Task: estimate the vdW-DF2 result for an In-for-Sr substitution (In_Sr) in rock-salt SrO in Fm-3m (sublattice concentration 1/16).
Answer: ΔE_sub 4.26 eV

Task: estimate the WC result for an In-for-Hg substitution (In_Hg) in monoclinic SnHgAg2S2Te2 in C2 (sublattice concentration 1/4) (remark: doubtful: it includes the strain energy of another functional's geometry).
Answer: ΔE_sub -0.25 eV